Calculated properties

MoCrAl (space group I4mm, no. 107), neutral Mo vacancy, 27-atom cell
functional: PBE
near-Fermi-level density of states (DOS, window half-width ≈ 0.4 eV): 0.812 states/eV per atom
cell spin magnetic moment: 0.012 μ_B
largest local spin magnetic moment μ$_{spin}$: 0.002 μ_B

aluminum
functional: PBEsol
length of lattice vector a: 4.017 Å
mass per unit volume: 2.764 g cm⁻³
⟨d$_{NN}$⟩: 2.841 Å
mean interatomic distance between aluminum and its 12 nearest neighbouring atoms: 2.841 Å
experimental value: a = 4.04 Å, density = 2.7 g/cm³ (fcc)

Zr$_{2}$Se$_{3}$Te (space group Cm, no. 8), 2D slab, 1 layer
functional: PBE
E$_{vac}$ − E$_{F}$: 4.96 eV

2H-WTe2 (space group P63/mmc), sheet, 2 layers
functional: revTPSS
remark: doubtful
electron effective mass m*: 0.45 m_0

VReSi₄ (space group C2/m, No. 12), (100) facet, 7.7 Å film
functional: PBE
E$_{vac}$ − E$_{F}$: 4.36 eV

rhombohedral BiFeO3 (space group R3c), Co substituting for Fe, 1 in 6
functional: PBE
cell spin magnetic moment: 0.998 μ_B
largest local spin magnetic moment μ$_{spin}$: 3.697 μ_B

indium antimonide, (110) face, 4.7 Å film
functional: PBE
electron affinity (EA): 3.78 eV
experimental value: electron affinity = 4.59 eV (single crystal, (110) face, photoelectric threshold minus gap)

Ti$_{2}$Pt$_{3}$Se$_{10}$ (space group P-3m1, no. 164)
functional: rev-vdW-DF2
remark: doubtful: it includes the strain energy of another functional's geometry
ΔE$_{f}$: -0.65 eV atom⁻¹

TaTi (space group Pm-3m), (110) surface, 9.3 Å film
functional: EAM (force field)
specific surface energy: 1.67 J/m2

WSiC$_{2}$ (space group P6$_{3}$mc, no. 186), neutral native W interstitial, 32-atom cell
functional: PBE
near-Fermi-level density of states (DOS, window half-width ≈ 0.4 eV): 0.387 states/eV per atom

TiCo$_{6}$Si$_{5}$Ge (space group P-6m2, no. 187)
functional: PBE
near-Fermi-level density of states (DOS, window half-width ≈ 0.4 eV): 0.700 states/eV per atom
formation energy referenced to the P6/mmm phases of TiCo$_{6}$Ge$_{6}$ and TiCo$_{6}$Si$_{6}$: 13.08 meV/atom

Mg2Ge3O8, (100) film, about 10 Å thick (on the ordered crystal's own axes), with Zn for the outermost Mg
functional: HSE06@PBE
valence band maximum below the vacuum level: 8.28 eV

Bi$_{3}$SbSe$_{2}$Te$_{4}$ (space group Cm, no. 8), Si substitutional on Bi (site 3 of 3), 1 in 9
functional: LDA
remark: doubtful
cell spin magnetic moment: 0.322 μ_B
largest local spin magnetic moment μ$_{spin}$: 0.067 μ_B

Nb3V (space group Pmma), (100) surface, 9.6 Å film
functional: PBE
near-Fermi-level density of states (DOS, window half-width ≈ 0.2 eV): 1.072 states/eV per atom

TiTaSi4, (110) film, about 8 Å thick (on the ordered crystal's own axes)
functional: r2SCAN
near-Fermi-level density of states (DOS, window half-width ≈ 0.2 eV): 0.489 states/eV per atom

SrSe (space group I4/mmm), neutral H interstitial, under +3% of biaxial strain in the (001) plane, 32-atom cell
functional: HSE06+D3(BJ)
remark: doubtful
calculated maximum gap around the Fermi energy: 1.492 eV
experimental value: undoped SrSe (NaCl type, Fm-3m): optical gap = 3.73 eV (300 K, absorption edge)